First-principles data

[HSE06 on r2SCAN geometries] amorphous gallium zinc oxide with an atomic Ga:Zn ratio of 1:1, O atom (bonded to 1 Ga and 2 Zn; 3.13 Å from the defect) at interstitial H (charge -1; as H on metal; nearest metals Zn at 1.6 Å, Ga at 2.1 Å, Ga at 2.4 Å, Zn at 3.0 Å and Zn at 3.1 Å) (remark: such values missed their lab check; a learned potential made the glass; usually not the lowest form at this charge): quadrupole coupling C_Q of ¹⁷O = 5.08 MHz